r²SCAN+D3(BJ) predicts that Fe on the W site (site 2 of 3) in orthorhombic ordered W0.75Mo0.25S2 in Pmm2, #25 (on 1 of 6 sublattice sites) has a ΔE_sub of 3.06 eV.

HSE06 gives a sheet of InGaS2 in P3m1 (4 layers) (remark: doubtful) an IP of 6.61 eV.

PBE gives the (010) surface of orthorhombic Ga2 In1 P3 in Imm2, #44 (11.8 Å slab) an IP of 5.30 eV.

PBE+D3(BJ) predicts that Bi on the S site (next to 3 Cd and 1 Hg) in trigonal Cd2 Hg4 S3 Te3 in P3m1, #156 (on 1 of 9 sublattice sites) has a calculated highest occupied to lowest unoccupied eigenvalue gap of 0.000 eV.